Calculated properties

* SiO2 on the polar faces of 4H-SiC (model 4), added P atom (bonded to 3 C at 1.89 Å; 0.6 Å into the 4H-SiC from the interface at the Si face (0001) of 4H-SiC) at a C dangling bond (backed by three C, a C on a Si site of the top layer) with P in place of the C (charge 0; 0.6 Å into the 4H-SiC from the interface at the Si face (0001) of 4H-SiC) in a stack: PBEsol ΔSCF on HSE06 geometries (remark: atoms' shifts narrowly missed their lab check; one small model of the interface) P 2p3/2 XPS peak position in binding energy (4H-SiC VBM at zero, calibrated to one measured peak) 129.16 eV
* HfO2(-111) (monoclinic, fluorinated, 18.3 F/nm²), one impact of a neutral 25 eV Cl atom, θ = 0°, impact point 0.1 Å from the uppermost Hf atom, impact parameter 0.54 Å to an F at +1.8 Å and 0.10 Å to an Hf at 0 Å relative to the top, T_s = 0 K, depth positive below the highest host atom, negative above: r2SCAN molecular dynamics (remark: one trajectory, not a mean) PE gain (t = 0.8 fs) -0.05 eV, PE gain (t = 6.2 fs) -0.07 eV, PE gain (t = 11.6 fs) 0.62 eV, PE gain (t = 17.3 fs) 5.81 eV, PE gain (t = 21.1 fs) 9.40 eV, PE gain (t = 25.4 fs) 6.01 eV
* GaN, O_N–V_Ga pair, spin state with total moment 1 μB for defect charge +1 and 2 μB for defect charge 0: DD-r2SCAN (remark: the spin is unsure; may be a broken-symmetry spin state; the carrier's state changes on the way, so the curve is extrapolated; the carrier changes its orbital on the way; such barriers missed their lab check, and real ones can be far lower) Marcus activation energy for electron capture by the defect in charge state +1 1.56 eV
* SiMe3(NMe2) adsorbed on bare rutile GeO2(110), molecular adsorbate, areal density 0.93 nm⁻²: r2SCAN+rVV10 (remark: not checked against measurements; depends on the slab's thickness; at best metastable, as a reacted form is lower in r2SCAN+rVV10) adsorbate binding energy E_b (more negative = stronger binding) -1.31 eV
* the gas-phase dissociative electron attachment e⁻ + CuF(hfac) → CuF + hfac⁻, hfac: hexafluoroacetylacetonato: B2GP-PLYP-D3(BJ)//ωB97X-D3(BJ) (remark: not checked against measurements) minimum energy thermochemically required for the reaction at 0 K -1.26 eV
* 4H-SiC [P63mc], C on Si's site next to Si on C's site, in its lowest form at each charge: DD-r2SCAN (remark: not checked against measurements) E(+/0) - E_VBM 0.60 eV, pressure coefficient of the (+1/0) transition level relative to the valence band maximum 6 meV/GPa, d(E_C − E_T)/dp, +1/0 level -3 meV/GPa
* interstitial H near the interface of Al2O3 on Si(001), 7.9 Å into the Si from interface 2, the lower (001) face of Si against Al2O3, bonded to 2 Si at charge +1, bonded to 1 Si at charge -1: HSE06 (remark: one site in one model; a metastable level; its depth differs with its charge; this method missed its lab check; includes rebonding) vertical transition level relative to the Si valence band maximum, q = +1 → 0 1.09 eV, lattice relaxation energy following the vertical +1 → 0 transition 0.22 eV, vertical transition level relative to the Si valence band maximum, q = 0 → +1 0.79 eV, lattice relaxation energy following the vertical 0 → +1 transition 0.08 eV, ΔQ (+1/0) 5.2 amu^½ Å
* beta-Si3N4, Al_Si–Al_Si pair, charge -1, spin 1/2, about Cs symmetry, nucleus: Si with 4 N at 1.69 to 1.75 Å, 4.32 Å from the atom with the most spin, mean of 2 alike: DD-PBE0 on HSE06 geometries (remark: the isotropic part lacks core polarization) isotropic HFCC of ²⁹Si 0.92 MHz, axial component b of the ²⁹Si hyperfine tensor (A∥ = a + 2b) -0.16 MHz
* glassy HfAl2O5, one Ne atom, most favorable site in one cell, center to nearest glass atom 2.3 Å before insertion, shortest contact after insertion 2.46 Å for Ne–O: r2SCAN on r2SCAN+rVV10 geometries (remark: not checked against measurements; a learned potential made the glass) insertion energy (from the gas phase, negative when bound) 0.61 eV
* Al_Si near the interface of the SiO2-capped polar faces of Al0.25Ga0.75N, amorphous SiO2 on Al0.25Ga0.75N(000-1) (N face), interface no. 2, 1.3 Å from the interface into the SiO2, nearest neighbours 1 N + 3 O: HSE06 (remark: one site in one model; this method missed its lab check) E(0/-1) − E_V, with E_V of Al0.25Ga0.75N 0.81 eV, energy from the 0/-1 defect transition level up to the Al0.25Ga0.75N CBM 2.91 eV, thermodynamic charge-state transition energy (0/-1) measured from the valence band top of amorphous SiO2 1.67 eV, E_CBM(a-SiO2) − ε(0/-1) 5.80 eV
* amorphous InGaZnO_x (In/Ga/Zn molar ratio 3/1/1), O atom (bonded to 2 In and 3 Zn; to 1 In and 3 Zn without the defect; 3.87 Å from the defect) at an O vacancy holding two H (charge +2; as one H on metal and a hydroxyl; the missing O was bonded to 1 In and 2 Ga; nearest metals Ga at 1.9 Å, Ga at 2.2 Å, In at 2.8 Å, In at 3.4 Å and In at 3.5 Å): r2SCAN (remark: not checked against measurements; a learned potential made the glass; without the cell's charged background, about 0.2 eV higher per unit of positive charge; with the core hole its sign may differ) O 1s XPS binding energy shift (initial-state approximation) referenced to the mean of all O sites in the defect-free film -0.30 eV, O 1s binding energy shift in the initial-state approximation, relative to the same atom without the defect 0.01 eV
* regular Si-Si bond with added F near the interface of SiO2 on Si0.5Ge0.5(001) strained to Si, Si0.5Ge0.5 side of interface 1, d = 1.6 Å: HSE06 (remark: one site in one model; the passivant doesn't stay bonded at the defect; its depth differs with its charge) net spin polarization N↑ − N↓ in charge state 0 1 μB, nearest-neighbour distance of the F atom (F–Si), q = 0 1.595 angstrom, IAO charge of the F atom, charge state 0 -0.54 e, largest atomic Hirshfeld spin population, on Ge, charge state 0 0.54 μB
* clean (100) facet of MgO, etch step SOCl2(g) → Cl (on 1 Mg) + SOCl (on 2 Mg and 1 O), with the surface's Mg-O parted (SOCl2 breaking its S-Cl bond), periodic slab with a lateral area of 1.41 nm²: r2SCAN+rVV10 (remark: charges from the smooth valence density) sum of the Bader charges of the atoms from the gas phase at the TS -0.49 e, net Bader charge on the atoms originating from the gas, with the products adsorbed -0.41 e
* wurtzite-structure AlN containing 6.25 at.% magnesium and 2.08 at.% tungsten relative to total cations, no applied stress, one quasirandom Al44Mg3WN48 supercell, lowest-energy route found for polarity inversion of 48 f.u., path unconstrained: r2SCAN+rVV10 (remark: not checked against measurements) ferroelectric switching barrier 76.9 meV per formula unit
* gaseous InMe2(OH2), name: aquadimethylindium: binary-encounter-Bethe (BEB) theory on G0W0 levels//ωB97X-D3(BJ) (remark: not checked against measurements) electron energy at the ionization cross section maximum 72 eV
* Ta4N5 [I4/m, tetragonal], interstitial Zr (Zr_i) diffusion: r2SCAN Bader atomic charge of zirconium in the transition-state configuration 2.06 e, magnetic moment of Zr at the transition state 0 μB, defect relaxation volume in the saddle-point configuration 20.5 Å3, nearest zirconium-nitrogen distance at the transition state 2.12 angstrom
* zinc blende ZnS with Mg on 33.3% of the cation sites, stress-free, one quasi-random Zn32Mg16S48 cell: LDA (remark: not checked against measurements) total energy relative to the wurtzite structure -0.7 meV per formula unit
* F-doped Ru(0001)/bcc Ta(110) coincidence interface, 0.76 nm² of interface per solute atom, supercell with 6:5 surface cells, rotation angle 19.5°, in-plane strains in Ta of 0.2% and -1.8%: RPBE (remark: not checked against measurements; an idealized interface, with no sites tried inside the Ta) segregation energy at the most stable site, relative to a substitutional site in bulk Ru (negative = favorable segregation) -3.03 eV
* monoclinic ZrO2 [P21/c, monoclinic], N_i, spin state with total moment 1 μB for defect charge +2 and 0 μB for defect charge +1: r2SCAN (remark: other motions may carry the capture; from an extrapolated curve; such barriers missed their lab check, and real ones can be far lower) Marcus activation energy for electron capture by the defect in charge state +2 0.16 eV
* formation of gas-phase BeCl2 from crystalline BeCl2, space group I41/acd framework structure, 16 formula units per primitive unit cell: rev-vdW-DF2 (remark: this method missed its lab check on differences between like compounds; this functional's sublimation energies depend on the pseudopotentials) E_sub (no ZPE or thermal corrections) 133.5 kJ mol⁻¹, solid-to-gas enthalpy change at 298 K 130.4 kJ mol⁻¹
* ordered Hf0.5Zr0.5O2 [Pc, monoclinic], V_Hf, spin state with total moment 0 μB for defect charge 0 and 1 μB for defect charge -1: r2SCAN (remark: the same atoms are lower as another defect; a lower electronic state was found; one vibration describes it poorly; such values missed their lab check) Huang–Rhys factor on the q = 0 potential energy surface, starting from the q = -1 structure 18, ħΩ (charge 0, 0/-1 configuration coordinate) 75 meV, Huang–Rhys factor on the q = -1 potential energy surface, starting from the q = 0 structure 110, ħΩ (charge -1, 0/-1 configuration coordinate) 32 meV
* a-Ga-Zn-O (cation ratio Ga:Zn = 1:2), O atom (of a hydroxyl; neighbours Zn at 2.00 Å (which has 4 O), Zn at 2.05 Å (4 O), Zn at 2.34 Å (5 O); H at 0.981 Å; 0.98 Å from the defect) at interstitial H (charge +1; as a hydroxyl; nearest metals Zn at 2.3 Å, Zn at 2.4 Å, Ga at 2.6 Å, Zn at 2.7 Å and Zn at 3.1 Å), 1 eV broadening, energies calibrated against the measured ZnO peak: r2SCAN with half a core hole (remark: not checked against measurements; a learned potential made the glass; includes a lasting rearrangement of the glass) σ_peak (O K-edge absorption, 1st of 2 peaks) 1.47 Mb, cross section at the 2nd of 2 maxima in the O K-edge NEXAFS 0.48 Mb
* aqueous cleavage of the Si-O bond of SiF-O at a corner of the prism Si6O9, on the edge between its two triangles, whose other corners bear H (a cluster model of SiO2) by F⁻, 3 additional explicit waters, etchant concentration 1 mol/L, associative mechanism, alternative to the lowest-energy path located: ωB97M-V/SMD//B3LYP-D4 (remark: this method missed its lab check) Gibbs free energy barrier at 25 °C (largest rise from the reactants or any preceding minimum) 58.0 kJ mol⁻¹
* interstitial H near the interface of GeO2 on Ge(111), 2.2 Å into the amorphous GeO2 from interface 1, bonded to 1 O at charge +1, bonded to 1 O at charge -1: r2SCAN (remark: one site in one model; includes a wider rearrangement of the stack; the H stays a proton, with its electrons on the stack's own atoms; the same calculation in HSE06 missed its lab check) U_eff = E(q+1) + E(q−1) − 2E(q) at q = 0 -0.32 eV
* CuAl2 [I4/mcm], Mn-N pair (Mn on Cu's site and interstitial N), θ phase structure, 96-site supercell: RPBE on rescaled r2SCAN geometries (remark: not checked against measurements; the functionals find different magnetic states; may not be converged with the k-mesh; only an order of magnitude, with no vibrational entropy) equilibrium log₁₀[c_pair/(c_1 c_2)] in dilute solution at 100 °C (c_1 and c_2 for unpaired atoms, all concentrations per host atom) 1.9, equilibrium log₁₀[c_pair/(c_1 c_2)] in dilute solution at 400 °C (c_1 and c_2 for unpaired atoms, all concentrations per host atom) 1.7
* NbN [Fm-3m, cubic], triaxial tension, σ_1 = σ_2 = σ_3: r2SCAN (remark: in r2SCAN the structure is unstable, or nearly so, even before it's strained) negative pressure −P at an average linear strain of 0.8% 7.33 GPa, negative pressure −P at an average linear strain of 2% 16.8 GPa, negative pressure −P at an average linear strain of 4% 29.3 GPa, negative pressure −P at an average linear strain of 6% 38.4 GPa, negative pressure −P at an average linear strain of 8% 44.7 GPa, negative pressure −P at an average linear strain of 10% 48.9 GPa
* Si2CN4 [Aea2, orthorhombic], Mn_i, atoms exchanged with reservoirs of the pure elements: HSE06 (remark: a lower state may be missing; a hybrid suits this metal reservoir poorly; not checked against measurements) charge-state -2 formation energy (E_F at the VB maximum) 10.20 eV
* α-cristobalite SiO2(101) with 4.9 Q³ silanols/nm², C atom (in C12H21O5Ti; bonded to 3 H and C; C-C 1.49 Å) of the adsorbed product of the step O-Ti(C5Me5)(OMe)2* + O3 → O-Ti(OMe)2(C5Me5O3)* (earlier: Ti(C5Me5)(OMe)3 binds at O-H and loses OMe as MeOH), θ = 0.61 nm⁻²: r2SCAN ΔSCF on r2SCAN+rVV10 geometries (remark: not checked against measurements; the product may have lower forms) core-level C 1s binding-energy shift (relative to C bonded to 3 H and C in gaseous Ti(C5Me5)(OMe)3) 0.76 eV, initial-state part of the C 1s shift (relative to C bonded to 3 H and C in gaseous Ti(C5Me5)(OMe)3) 1.30 eV, final-state (screening) part of the C 1s shift (relative to C bonded to 3 H and C in gaseous Ti(C5Me5)(OMe)3) -0.54 eV
* amorphous InGaZnO_x (In/Ga/Zn molar ratio 3/2/1), Ga atom (bonded to 5 O; 2.94 Å from the defect) at interstitial H (charge -1; as H on metal; nearest metals In at 1.9 Å, In at 2.2 Å, In at 2.7 Å, In at 2.8 Å and Ga at 2.9 Å): r2SCAN (remark: such values missed their lab check; a learned potential made the glass; usually not the lowest form at this charge) ⁷¹Ga quadrupole coupling C_Q (eQV_zz/h) 14.6 MHz, η_Q 0.36
* reaction H2* + Cl* → HCl* + H* on Si-terminated MnP-type RhSi(011) (axes b < a < c) precovered with 8.8 Cl per nm², simulation cell of 1.58 nm² in the surface plane: optB88-vdW//rev-vdW-DF2 (remark: not checked against measurements) reaction energy with each species adsorbed separately 0.06 eV
* Pd substituting for W in amorphous W4N, site-averaged: RPBE on r2SCAN geometries (remark: not checked against measurements; a learned potential made the glass; only 2 sites gave a value; sites were chosen for an easy hop of the host's atom) vacancy binding energy, E_b, with a neighbouring W vacancy (positive if attractive) 0.17 eV, excess activation energy of vacancy-mediated hopping over W's own (hop barrier difference less vacancy binding) -0.48 eV
* Si [Fd-3m, cubic], palladium replacing silicon at the Shockley partial of 30° character, Burgers vector 1/6⟨112⟩, line along ⟨110⟩, glide plane (111), core structure: glide set, with its core atoms paired along the line, one defect per 15.4 Å of line: HSE06 on r2SCAN geometries (remark: the same calculation in r2SCAN missed its lab check) defect–dislocation interaction energy, attraction counted as positive, Fermi energy 0.16 eV above the valence band edge 1.13 eV, defect–dislocation interaction energy, attraction counted as positive, Fermi energy 1.11 eV above the valence band edge 1.48 eV